Simulation summary

Formula	Symmetry	Case	Functional	Remark	Result
alpha-quartz silica	-	interstitial lithium neighboring carbon on the silicon site, minimum-energy configuration at every charge state	HSE	not checked against measurements	relaxation volume (charge +1, Fermi level at the valence band top) -32.0 Å³; relaxation volume (charge +1, Fermi level at the conduction band bottom) -15.1 Å³; slope of the formation energy with tensile biaxial strain in the (001) plane (charge +1, Fermi level at the valence band top) 107 meV/%; slope of the formation energy with tensile strain under uniaxial stress along [100] (charge +1, Fermi level at the valence band top, minimum over orientations) 26 meV/%; slope of the formation energy with tensile strain under uniaxial stress along [100] (charge +1, Fermi level at the valence band top, maximum over orientations) 66 meV/%
α-quartz germanium dioxide	-	nitrogen on the oxygen site neighboring nitrogen on the oxygen site, minimum-energy configuration at every charge state	r²SCAN	not checked against measurements	relaxation volume (charge +1, Fermi level at the valence band top) -19.8 Å³; relaxation volume (charge +1, Fermi level at the conduction band bottom) -13.1 Å³
wurtzite AlN	P63mc	C on N's site next to Sc on Al's site, in its lowest form at each charge	DD-r2SCAN	not checked against measurements	relaxation volume (charge 0) 10.2 Å³; slope of the formation energy with tensile biaxial strain in the (001) plane (charge 0) -322 meV/%; slope of the formation energy with tensile strain under uniaxial stress along [100] (charge 0) -115 meV/%
NbAl3	I4/mmm	He trapped at a vacancy of Al, the lowest of the inequivalent Al sites, He next to 4 Nb and 8 Al	r²SCAN	rough, from a coarse k-mesh	relaxation volume 1.1 Å³
HZO	Pc, monoclinic	native oxygen interstitial neighboring tantalum on the hafnium site, ordered alloy, lowest-energy configuration for each charge state	DD-r2SCAN	not checked against measurements	relaxation volume (charge +1, Fermi level at the valence band top) 2.5 Å³; relaxation volume (charge +1, Fermi level at the conduction band bottom) 4.6 Å³; slope of the formation energy with tensile biaxial strain in the (001) plane (charge +1, Fermi level at the valence band top) 41 meV/%; slope of the formation energy with tensile strain under uniaxial stress along [100] (charge +1, Fermi level at the valence band top) -26 meV/%
α-Al2O3	R-3c	La on Al's site next to a vacancy of O, in its lowest form at each charge	r²SCAN	not checked against measurements	relaxation volume (charge 0) 14.5 Å³; slope of the formation energy with tensile biaxial strain in the (001) plane (charge 0) -491 meV/%; slope of the formation energy with tensile strain under uniaxial stress along [100] (charge 0, minimum over orientations) -178 meV/%; slope of the formation energy with tensile strain under uniaxial stress along [100] (charge 0, maximum over orientations) -169 meV/%
4H-silicon carbide	-	sulfur on the carbon site neighboring magnesium on the silicon site, minimum-energy configuration at every charge state	DD-r2SCAN	not checked against measurements	relaxation volume (charge +1, Fermi level at the valence band top) 15.3 Å³; relaxation volume (charge +1, Fermi level at the conduction band bottom) 15.8 Å³; slope of the formation energy with tensile biaxial strain in the (001) plane (charge +1, Fermi level at the valence band top) -514 meV/%; slope of the formation energy with tensile strain under uniaxial stress along [100] (charge +1, Fermi level at the valence band top, minimum over orientations) -240 meV/%; slope of the formation energy with tensile strain under uniaxial stress along [100] (charge +1, Fermi level at the valence band top, maximum over orientations) -187 meV/%
cubic indium phosphide	F-43m, cubic	chromium on the indium site, minimum-energy configuration at every charge state	DD-r2SCAN	-	relaxation volume (charge 0) -11.2 Å³; slope of the formation energy with tensile biaxial strain in the (001) plane (charge 0, minimum over orientations) 12 meV/%; slope of the formation energy with tensile biaxial strain in the (001) plane (charge 0, maximum over orientations) 62 meV/%; slope of the formation energy with tensile strain under uniaxial stress along [110] (charge 0, minimum over orientations) -23 meV/%; slope of the formation energy with tensile strain under uniaxial stress along [110] (charge 0, maximum over orientations) 35 meV/%
zinc-blende ZnS	F-43m, cubic	interstitial helium, lowest-energy structure on the migration pathway	HSE	not checked against measurements	relaxation volume (charge 0) 4.5 Å³
ferroelectric orthorhombic hafnium oxide	-	yttrium on the hafnium site neighboring lanthanum on the hafnium site, minimum-energy configuration at every charge state	r²SCAN	not checked against measurements	relaxation volume (charge 0) 20.5 Å³; slope of the formation energy with tensile biaxial strain in the (001) plane (charge 0) -346 meV/%; slope of the formation energy with tensile strain under uniaxial stress along [100] (charge 0) -112 meV/%
β-silicon nitride	-	magnesium on the silicon site neighboring hafnium on the silicon site, minimum-energy configuration at every charge state	r²SCAN	not checked against measurements	relaxation volume (charge -2, Fermi level at the valence band top) 21.1 Å³; relaxation volume (charge -2, Fermi level at the conduction band bottom) 16.4 Å³; slope of the formation energy with tensile biaxial strain in the (001) plane (charge -2, Fermi level at the valence band top) -383 meV/%; slope of the formation energy with tensile strain under uniaxial stress along [100] (charge -2, Fermi level at the valence band top, minimum over orientations) -212 meV/%; slope of the formation energy with tensile strain under uniaxial stress along [100] (charge -2, Fermi level at the valence band top, maximum over orientations) -33 meV/%
zinc-blende CdTe	F-43m	In on Cd's site, in its lowest form at each charge	r²SCAN	not checked against measurements	relaxation volume (charge +1, Fermi level at the valence band top) 7.0 Å³; relaxation volume (charge +1, Fermi level at the conduction band bottom) 19.7 Å³; slope of the formation energy with tensile biaxial strain in the (001) plane (charge +1, Fermi level at the valence band top) -11 meV/%; slope of the formation energy with tensile strain under uniaxial stress along [110] (charge +1, Fermi level at the valence band top) -6 meV/%